Computed values

We ran HSE06 on O-site Cl in amorphous In-Ga mixed oxide ([In]:[Ga] = 3:1) (at the oxygen site bound to gallium at 1.84 and 1.98 Å and to indium at 2.24 and 2.43 Å prior to defect formation) (remark: a learned potential made the glass; not checked against measurements; one site in one model; includes a lasting rearrangement of the glass) and found that its reaction energy for filling the oxygen vacancy with ½Cl2 (charge state 0 → +1, Fermi level at the CBM, negative if favorable) is -1.89 eV and its reaction energy for filling the oxygen vacancy with ½Cl2 (charge state +2 → +1, Fermi level at the CBM, negative if favorable) is -0.88 eV.
When the reaction Al(iBu)3 → Al(iBu)2* + iBu* (Al(iBu)3 = triisobutylaluminium) on bare tungsten(110) (1.48 nm² surface unit cell, gas-phase pressure of 10 Pa) is calculated with transition-state theory on r2SCAN+rVV10 (remark: this method missed its lab check on sticking probabilities), the activation energy for reaction out of the adsorbed state from the Arrhenius equation at 250 °C is 0.09 eV, the log10(ν / s⁻¹) of the reaction out of the adsorbed state at 250 °C is 13.5, the log k (base 10, k in s⁻¹) for the surface reaction from the adsorbed state at 250 °C is 12.7, the log10(k_rev/s⁻¹) at 250 °C is 4.8 and the log10 of the reaction probability at 250 °C is 0.0.
We ran r2SCAN-D4//ωB97X-D3(BJ) on the gas-phase dissociative electron attachment e⁻ + AlH2(OSiMe3) → AlH(OSiMe3)⁻ + H (remark: not checked against measurements) and found that its minimum energy thermochemically required for the reaction at 0 K is 2.35 eV.
When Mg+Ta co-substituted AlN in the zinc blende structure (cation site fractions: Mg 4.17%, Ta 2.08%) (fully relaxed Al45Mg2TaN48 supercell, one special quasi-random structure) is calculated with r2SCAN (remark: not checked against measurements), the cell length a is 4.394 angstrom.
We ran PBEsol on HSE06 geometries on C on O's site in monoclinic ZrO2 (P21/c) (charge +2, spin 1, on the O site with 3 Zr at a mean 2.09 Å, about C1 symmetry, nucleus: Zr with 6 O at 2.03 to 2.32 Å and 1 C at 2.44 Å, 2.44 Å from the atom with the most spin) (remark: this charge is never the stable one; the ground state is unsure; the isotropic part is numerically unsure by about 3 MHz; the isotropic part lacks core polarization) and found that its isotropic hyperfine parameter a for zirconium-91 is -24.3 MHz.
We ran HSE06 on Cu on Al's site in In3AlAs4 (P-43m) (an ordered alloy) (remark: this method missed its lab check) and found that its most positive stable charge state is 0.00 e and its lowest thermodynamically stable charge state is -2 e.
We ran PBEsol on Pca2₁ HfO2 with Gd on 3.12% and Ta on 3.12% of the cation sites (fully relaxed Hf30GdTaO64 supercell, one special quasi-random structure) (remark: not checked against measurements; 4f levels left out) and found that its theoretical energy band gap (counting any defect levels) is 3.7 eV.
We ran transition-state theory with Eckart tunneling on r2SCAN-D4//ωB97X-D3(BJ) on the gas-phase reaction Al(CH3CH(CH3)O)(CH3)2 + cyclo[NHSiH2NHSiH2] → Al(cyclo[NSiH2NHSiH2])(CH3)2 + CH3CH(CH3)OH (second reactant: a molecular model of a silazane ring of two Si; surface modeled: silicon nitride) (remark: not checked against measurements; a structure keeps a stray imaginary mode; overstated, as the saddle lies below the reactants) and found that its log10 k at 100 °C (high-pressure limit, k in cm³ molecule⁻¹ s⁻¹) is -13.0, its log10 k at 200 °C (high-pressure limit, k in cm³ molecule⁻¹ s⁻¹) is -12.3, its log10 k at 300 °C (high-pressure limit, k in cm³ molecule⁻¹ s⁻¹) is -12.2 and its log10 k at 400 °C (high-pressure limit, k in cm³ molecule⁻¹ s⁻¹) is -12.6.
When Sc-doped wurtzite AlN with Sc on 41.7% of cation sites ((0001) film, -3% biaxial strain, one Al28Sc20N48 SQS) is calculated with r2SCAN+rVV10 (remark: this method missed its lab check), the kt2 (electromechanical coupling) is 9.1 %.
When an isolated pair of neutral Ag and I atoms (lowest electronic state found, head-on collision, by centre-of-mass energy) is calculated with scalar-relativistic ωB97M-V (remark: not checked against measurements), the distance of closest approach at 1000 eV is 0.726 angstrom and the distance of closest approach at 3000 eV is 0.525 angstrom.
We ran HSE06 on interstitial C near the interfaces of SiO2 on 4H-SiC(0001) and (000-1) (6.1 Å into the 4H-SiC from interface 2, the C face, (000-1), of 4H-SiC against SiO2, bonded to 1 C + 2 Si at charge +2, bonded to 4 Si at charge -2) (remark: one site in one model; a lower state of another sort isn't counted; the defect moves or rebonds away from this site; this method missed its lab check; includes rebonding) and found that its optical transition level for charge 0 → -1 above EV of 4H-SiC is 3.10 eV, its reorganization energy in the final charge state, q = 0 → -1 is 0.50 eV and its configuration coordinate displacement ΔQ for the 0/-1 transition is 9.7 amu^½ Å.
We ran ωB97M-V//ωB97X-D3(BJ) on the gas-phase dissociation B(OEt)2⁺ → B(OEt)⁺ + OEt (remark: not checked against measurements; a structure keeps a stray imaginary mode) and found that its 0 K dissociation energy is 6.67 eV.